Calculated properties

Task: estimate the r²SCAN+U result for the neutral point defect v_O in Ba2Ti3Nb4O18 (barium titanium niobium oxide) (space group #14).
Answer: net magnetic moment of the vacancy supercell relative to the pristine supercell 2 Bohr magnetons

Q: What does r2SCAN give for the neutral point defect v_N in La5N4 (lanthanum nitride) (space group #71)?
A: The net magnetic moment of the vacancy supercell relative to the pristine supercell is 0.00 Bohr magnetons.

Q: What does r²SCAN+rVV10 give for the neutral point defect v_Pd in Cs2Pd3Se4 (cesium palladium selenide) (space group #69)?
A: The net magnetic moment of the vacancy supercell relative to the pristine supercell is 2 Bohr magnetons.

Q: What does r2SCAN give for the neutral point defect v_N in Fe7InN2 (iron indium nitride) (space group #225)?
A: The net magnetic moment of the vacancy supercell relative to the pristine supercell is 2.11 Bohr magnetons.

Q: What does r2SCAN give for a neutral Al vacancy in YAg7Al5 (space group Imm2)?
A: The net magnetic moment of the vacancy supercell relative to the pristine supercell is 0.00 Bohr magnetons.

Q: What does r²SCAN+rVV10 give for the neutral point defect v_Sr in monoclinic ScSr2SbO6?
A: The net magnetic moment of the vacancy supercell relative to the pristine supercell is 1.83 Bohr magnetons.

Task: estimate the r2SCAN result for a neutral N vacancy in Sc4HfN5 (space group I4/mmm).
Answer: net magnetic moment of the vacancy supercell relative to the pristine supercell 0.00 Bohr magnetons

Task: estimate the r²SCAN+rVV10 result for the neutral point defect v_Se in Cs2HfSe3 (cesium hafnium selenide) (space group #63).
Answer: net magnetic moment of the vacancy supercell relative to the pristine supercell 0.00 Bohr magnetons

Q: What does r²SCAN+U give for the neutral point defect v_O in gamma-WFe2O6?
A: The net magnetic moment of the vacancy supercell relative to the pristine supercell is 0.00 Bohr magnetons.

Task: estimate the r2SCAN result for the neutral point defect v_C in Nb2C (niobium carbide) (space group #164).
Answer: net magnetic moment of the vacancy supercell relative to the pristine supercell 0.00 Bohr magnetons

Task: estimate the r²SCAN+rVV10 result for the neutral point defect v_Cu in Rb2CuTaTe4 (rubidium copper tantalum telluride) (space group #70).
Answer: net magnetic moment of the vacancy supercell relative to the pristine supercell 0.00 Bohr magnetons

Q: What does r2SCAN give for a neutral Be vacancy in Y2Be2GeO7 (space group P-421m)?
A: The net magnetic moment of the vacancy supercell relative to the pristine supercell is 0.00 Bohr magnetons.